Simulation summary

Compound  Symmetry  Case  Method  Remark  Result
AlIn₃S₄  I-42m  -  GGA-PBEsol  -  formation energy -0.61 eV per atom
MnO  R-3m  (0001) biaxial strain, ε = -3%  GGA-PBE  -  energy relative to the unstrained cell 16.65 meV/atom; mean in-plane stress, positive in tension -8.128 GPa
TaScSr₂O₆  P4/mmm  -  SevenNet-0 (machine-learned potential)  without LO-TO splitting  highest zone-center phonon frequency 772 cm⁻¹
Cu₂NiCoTi₄  P4mm  (110) biaxial strain, ε = +1.2%  GGA-PBE  -  density of states within about 0.2 eV of the Fermi level 0.888 states/eV per atom; spin polarisation near the Fermi level -17.70 %; largest spin moment on one atom 1.062 μB; energy relative to the unstrained cell 2.778 meV/atom; mean in-plane stress, positive in tension 2.756 GPa